Simulation summary

NaAlPb2O6 (R3)
functional: r2SCAN
remark: doubtful
harmonic mean of the directional hole effective masses: 3.083 m_0

Y3Sc2InN6 (yttrium scandium indium nitride) (P3m1, trigonal)
functional: AM05
harmonic mean of the directional hole effective masses: 0.424 m_0

Zn2SbBr (P-4m2, tetragonal)
functional: PBEsol
remark: doubtful
harmonic mean of the directional hole effective masses: 0.318 m_0

Pb3CdSSe3 (Imm2)
functional: r2SCAN+rVV10
harmonic mean of the directional hole effective masses: 0.234 m_0

BaO4I2 (Ccce, orthorhombic)
functional: SOGGA
harmonic mean of the directional hole effective masses: 1.187 m_0

Cs2RbBr3F6 (C2/m, monoclinic)
functional: PBEsol+D3(BJ)
harmonic mean of the directional hole effective masses: 3.144 m_0

CdGa2SiAs4 (I-42m, tetragonal)
functional: r2SCAN
harmonic mean of the directional hole effective masses: 0.128 m_0

MgAl2Se4 (P-42m)
functional: r2SCAN+D3(BJ)-ATM
remark: doubtful
harmonic mean of the directional hole effective masses: 0.871 m_0